First-principles data

Ru occupying Al sites at a symmetric tilt boundary in CsCl-type RuAl (Σ = 5, boundary plane (210), tilt axis [001]), boundary loaded with 2.51 solute atoms per nm² | r2SCAN + Landauer transport (remark: this method missed its lab check on pure metals' clean boundaries; the functionals differ on the solute's moment; may not be converged) | specific resistance of the spin-up channel: 4.27 fΩ m² | spin-down RA product: 4.15 fΩ m²
Co at the Σ3 (112)[1-10] symmetric tilt grain boundary in fcc Rh, substituting for Rh, 5.65 solute atoms per nm² | r2SCAN + Landauer transport (remark: this method missed its lab check on pure metals' clean boundaries; the functionals differ widely on the added resistance; what a magnetic solute adds depends strongly on the functional; may not be converged) | specific resistance of the spin-up channel: 0.922 fΩ m² | spin-down RA product: 1.00 fΩ m²